Calculated properties

Task: estimate the PBE0-D3(BJ)//ωB97X-D3(BJ) result for gaseous BCpCl2 (name: dichloro(cyclopentadienyl)borane) (remark: not checked against measurements).
Answer: IP_vert 8.58 eV, adiabatic ionization potential 8.27 eV, EA (adiabatic) 0.98 eV and vertical electron detachment energy of the anion 1.64 eV

Q: What does PBEsol ΔSCF on r2SCAN+rVV10 geometries give for an I atom (bonded to Hf; one of 3 alike) of intact adsorbed HfI4 on Al₂O₃ (amorphous, 7.2 surface OH per nm²) (at a coverage of 0.90/nm²) (remark: its lab check passed, but had no case like this; one small patch, and a learned potential made the glass; the surface is metastable, as it has a lower form; a bond of the surface opens)?
A: The I 3d5/2 XPS peak position on a binding-energy scale zeroed at the adsorbate-free surface's vacuum level and calibrated with one measured line is 623.42 eV.

Task: estimate the r2SCAN + Boltzmann transport with a constant mean free path result for RhTe (space group P63/mmc) (r2SCAN structure) (remark: this method missed its lab check; the mean Hall coefficient's sign depends on the scattering that is assumed).
Answer: normal Hall coefficient at 295 K (low field along a, negative for n-type conduction) -0.472 ×10⁻¹⁰ m³/C, weak-field ordinary Hall constant at 295 K for a c-axis field (positive if hole-like) -0.696 ×10⁻¹⁰ m³/C and ordinary Hall coefficient R0 in the weak-field limit at 295 K, averaged over directions (negative for electron-like carriers) -0.547 ×10⁻¹⁰ m³/C

Q: What does r2SCAN-D4//ωB97X-D3(BJ) give for the gas-phase ligand exchange WH2Cp2 + AlCl3 → WHCp2Cl + AlHCl2 (remark: not checked against measurements; the saddle lies below the separated products)?
A: The enthalpy barrier at 298 K with respect to the free reactants on the singlet potential energy surface is 33.7 kJ mol⁻¹.

Task: estimate the PBE0-D3(BJ)//ωB97X-D3(BJ) result for the gas-phase dissociative ionization e⁻ + InMe3(NHMe2) → InMe3 + HNMe2⁺ + 2 e⁻ (remark: not checked against measurements).
Answer: 0 K thermochemical threshold energy 8.80 eV

Q: What does r2SCAN+rVV10 give for a rocksalt MgO/BeO (110) superlattice (fully relaxed P21/m cell, repeat of 2 + 1 cation layers) (remark: not checked against measurements)?
A: The Be-site ECoN is 3, the largest beryllium shift from the ideal position is 0.90 Å and the largest oxygen shift from the ideal position is 0.31 Å.

Task: estimate the rev-vdW-DF2 result for Mo(CH3C(CH2)(CH3)N)((CH3)3CN)(N(CH3)2)2 adsorbed on Si-terminated tetragonal MoSi2(112) (remark: this method missed its lab check).
Answer: energy of formation from Mo(s), CH₄(g), NH₃(g) and H₂(g) 7.51 eV

Q: What does PBEsol give for a pseudomorphic V overlayer on Mg(0001) (remark: the same calculation in r2SCAN+rVV10 missed its lab check on wetting)?
A: The energy change per atom on transferring metal from its unstrained bulk to monolayer 1 (negative when it wets) is 2.13 eV, the Δγ for the first monolayer, bulk-metal reference is 3.92 J m⁻² and the energy per atom to bury the first monolayer beneath the top substrate layer is -0.53 eV.

Task: estimate the transition-state theory on r2SCAN+rVV10 result for the reaction Si-C + H2 → Si-H + H-C of one molecule with one Si-C bond in amorphous organosilica (SiCOH) with a quarter of its siloxane linkages replaced by Si-CH₂-Si (represented by Si₃₂C₁₆O₄₈H₃₂) (one bond selected for low ETS, r = 1.86 Å, θ(Si–C–X) = 99°/107°/132°, nearest neighbors of attacked Si: 1 O and 3 C, of leaving C: 2 H and 2 Si) (remark: not checked against measurements; the glass is a bond-switching model; other bonds change too; may be several orders of magnitude too high; no tunnelling or back reaction).
Answer: log₁₀ of the elementary-step rate constant in s⁻¹ once the molecule has reached the bond, at 25 °C -33.2 and log10 of the reaction rate per bond in s⁻¹ at 25 °C, in equilibrium with the gas at 1 bar -39.6

Task: estimate the PBEsol ΔSCF on r2SCAN geometries result for a Si atom (bonded to 3 O at 1.62 to 1.72 Å and 1 Si at 2.36 Å; 1.3 Å from the defect's centre; 3.5 Å into the amorphous SiO2 from the electrode's outer plane) at an O vacancy (3.8 Å into the amorphous SiO2 from the electrode's outer plane) in a stack of TiN(001)/amorphous SiO₂/TiN(001) with an excess of 1.7 O atoms nm⁻² (remark: atoms' shifts narrowly missed their lab check; one small model of the interface; the shift's zero is unsure by a few tenths of an eV; the frozen core made Si's shifts 12% too large in test molecules).
Answer: Si 2p XPS chemical shift from the mean binding energy 3–5.5 Å from the metal electrode in defect-free amorphous SiO₂ -0.66 eV, Si 2p core-level shift in the initial-state approximation, referenced to the average over sites 3–5.5 Å from the metal in defect-free a-SiO₂ -0.01 eV and core-hole screening contribution to the Si 2p binding energy shift, referenced to the average over sites 3–5.5 Å from the metal in defect-free a-SiO₂ -0.65 eV

Task: estimate the PBEsol on r2SCAN+rVV10 geometries result for a rutile TiO₂ supercell (16 formula units) containing 1 oxygen vacancy and 2 Al substituting for Ti (lowest arrangement found, (110) film at -1% biaxial strain, space group Fmm2, the ideal rutile cell's axes a ≤ b) (remark: this method missed its lab check; the rutile cell can't hold a distortion that may lower it; for one orientation of the dopants).
Answer: optical dielectric constant along the a axis 6.15, ε∞ along b 6.15 and ε^∞_cc 7.56

Task: estimate the PBEsol ΔSCF on r2SCAN geometries result for the Mg_Ga–Hᵢ center in wurtzite GaN (charge 0, atom: N with 3 Ga at 1.91 to 1.92 Å and 1 Mg at 2.02 Å, 2.0 Å from the defect) (remark: such values missed their lab check).
Answer: ΔEB(N 1s) relative to the perfect crystal -0.59 eV